Computed values

- MgO (Fm-3m), Pb on Mg's site, neutral, 1e20 defects/cm³: HSE06 (partly with r2SCAN force constants) + T-matrix and Boltzmann transport (remark: the same calculation in r2SCAN missed its lab check) lattice contribution to thermal conductivity at 300 K including boundary scattering with L$_b$ = 20 nm 15.5 W/m·K, lattice contribution to thermal conductivity at 300 K including boundary scattering with L$_b$ = 100 nm 22.6 W/m·K, lattice contribution to thermal conductivity at 300 K including boundary scattering with L$_b$ = 1000 nm 28.0 W/m·K
- zinc-blende SiC, Ni replacing C (Ni$_\text{C}$), relaxed off-site Ni, interstitial–vacancy-like configuration, defect charge +2, excluding scattering by free electrons and holes: HSE06 (partly with r2SCAN force constants) + T-matrix and Boltzmann transport (remark: the same calculation in r2SCAN missed its lab check on dopants that give free carriers; the defect's scattering is probably a little low; may not be converged in the phonon mesh; from a small supercell, whose images affect the defect strongly) lattice thermal conductivity (LTC) with 1 × 10^17 defects/cm^3 at T = 300 K 537 W/m·K, phonon heat conductivity for 1 × 10¹⁸ defects per cubic centimetre at 300 K 506 W/m·K, lattice heat conductivity for 1 × 10¹⁹ defects per cubic centimeter at 300 K 373 W/m·K, phononic thermal conductivity at 300 K with 1 × 10²⁰ defects per cubic centimeter 178 W/m·K
- diamond cubic Si (Fd-3m), interstitial N, charge +1, no free-carrier scattering: r2SCAN + T-matrix and Boltzmann transport (remark: this method missed its lab check on dopants that give free carriers; rough, as it's largely extrapolated to long waves; rough, as an atom is too loosely held to be harmonic) lattice thermal conductivity at 300 K for a defect concentration of 1 × 10²¹ cm⁻³ 24.7 W/m·K
- wurtzite AlN, Ir replacing Al (Ir$_\text{Al}$), defects of charge +2 at 1×10²⁰ cm⁻³, no scattering by free electrons or holes, mean over crystal directions: PBEsol (partly with r2SCAN force constants) + T-matrix and Boltzmann transport (remark: the same calculation in r2SCAN missed its lab check on dopants that give free carriers; the defect's scattering is probably a little low; from a small supercell, whose images affect the defect strongly) lattice contribution to thermal conductivity at 300 K including boundary scattering with L$_b$ = 20 nm 25.8 W/m·K, lattice contribution to thermal conductivity at 300 K including boundary scattering with L$_b$ = 100 nm 48.7 W/m·K, lattice contribution to thermal conductivity at 300 K including boundary scattering with L$_b$ = 1000 nm 67.4 W/m·K
- zinc-blende BP (F-43m), Ti on B's site, charge +1, Ti relaxed off the site, no free-carrier scattering, 1e20 defects/cm³: PBEsol (partly with r2SCAN force constants) + T-matrix and Boltzmann transport (remark: the same calculation in r2SCAN missed its lab check on dopants that give free carriers; from a small supercell, whose images affect the defect strongly) phonon thermal conductivity at 300 K with the defect's mass mismatch but unchanged force constants 234 W/m·K, lattice thermal conductivity at 300 K with defect scattering from force-constant changes only 184 W/m·K
- zinc-blende AlP (F$\bar{4}$3m), Na replacing Al (Na$_\text{Al}$), charge state -2, free-carrier scattering neglected: HSE06 (partly with r2SCAN force constants) + T-matrix and Boltzmann transport (remark: the same calculation in r2SCAN missed its lab check on dopants that give free carriers; the defect's scattering is probably a little low) lattice thermal conductivity (LTC) with 1 × 10^17 defects/cm^3 at T = 300 K 105 W/m·K, phonon heat conductivity for 1 × 10¹⁸ defects per cubic centimetre at 300 K 102 W/m·K, lattice heat conductivity for 1 × 10¹⁹ defects per cubic centimeter at 300 K 85.1 W/m·K, phononic thermal conductivity at 300 K with 1 × 10²⁰ defects per cubic centimeter 45.6 W/m·K, lattice thermal conductivity at 300 K for a defect concentration of 1 × 10²¹ cm⁻³ 16.4 W/m·K
- wurtzite BeO (P6$_3$mc), B replacing Be (B$_\text{Be}$), defects of charge +1 at 1×10²⁰ cm⁻³, no scattering by free electrons or holes, mean over crystal directions: PBEsol (partly with r2SCAN force constants) + T-matrix and Boltzmann transport (remark: the same calculation in r2SCAN missed its lab check on dopants that give free carriers; the defect's scattering is probably a little low) lattice contribution to thermal conductivity at 300 K including boundary scattering with L$_b$ = 20 nm 49.3 W/m·K, lattice contribution to thermal conductivity at 300 K including boundary scattering with L$_b$ = 100 nm 122 W/m·K, lattice contribution to thermal conductivity at 300 K including boundary scattering with L$_b$ = 1000 nm 217 W/m·K
- sapphire (Al$_2$O$_3$), Hf replacing Al (Hf$_\text{Al}$), defects of charge +1 at 1×10²⁰ cm⁻³, no scattering by free electrons or holes, mean over crystal directions: PBEsol (partly with r2SCAN force constants) + T-matrix and Boltzmann transport (remark: the same calculation in r2SCAN missed its lab check on dopants that give free carriers; the defect's scattering is probably a little low; may not be converged in the phonon mesh) lattice thermal conductivity at 300 K with defect scattering from force-constant changes only 31.4 W/m·K
- ZnInGaO$_4$ (R3m), Sb replacing Ga (Sb$_\text{Ga}$), ordered supercell, charge state 0, isotropic average: HSE06 (partly with r2SCAN force constants) + T-matrix and Boltzmann transport (remark: the same calculation in r2SCAN missed its lab check; the real, disordered material conducts heat much less well) lattice thermal conductivity (LTC) with 1 × 10^17 defects/cm^3 at T = 300 K 25.4 W/m·K, phonon heat conductivity for 1 × 10¹⁸ defects per cubic centimetre at 300 K 25.1 W/m·K, lattice heat conductivity for 1 × 10¹⁹ defects per cubic centimeter at 300 K 23.2 W/m·K, phononic thermal conductivity at 300 K with 1 × 10²⁰ defects per cubic centimeter 16.4 W/m·K, lattice thermal conductivity at 300 K for a defect concentration of 1 × 10²¹ cm⁻³ 8.06 W/m·K
- diamond-cubic Ge, O substitutional (O$_\text{Ge}$), 1×10²⁰ cm⁻³ defects in the -2 charge state, O displaced on relaxation into an interstitial–vacancy-like pair, without phonon–carrier scattering: r2SCAN + T-matrix and Boltzmann transport (remark: this method missed its lab check on dopants that give free carriers; rough, as its electronic state depends on the k-points; rough, as an atom is too loosely held to be harmonic; sensitive to a small gap between the defect's levels) lattice contribution to thermal conductivity at 300 K including boundary scattering with L$_b$ = 20 nm 5.58 W/m·K, lattice contribution to thermal conductivity at 300 K including boundary scattering with L$_b$ = 100 nm 9.07 W/m·K, lattice contribution to thermal conductivity at 300 K including boundary scattering with L$_b$ = 1000 nm 12.9 W/m·K
- c-BN, Li at an interstitial site (Li$_\text{i}$), charge +1, defect conc. 1E20 cm-3, w/o free-carrier scattering: r2SCAN + T-matrix and Boltzmann transport (remark: this method missed its lab check on dopants that give free carriers; the defect's scattering is probably a little low) lattice contribution to thermal conductivity at 300 K including boundary scattering with L$_b$ = 20 nm 59.2 W/m·K, lattice contribution to thermal conductivity at 300 K including boundary scattering with L$_b$ = 100 nm 165 W/m·K, lattice contribution to thermal conductivity at 300 K including boundary scattering with L$_b$ = 1000 nm 377 W/m·K
- zinc-blende GaAs, Si replacing As (Si$_\text{As}$), charge -1, defect conc. 1E20 cm-3, w/o free-carrier scattering: r2SCAN + T-matrix and Boltzmann transport (remark: this method missed its lab check on dopants that give free carriers) phonon thermal conductivity at 300 K with the defect's mass mismatch but unchanged force constants 38.1 W/m·K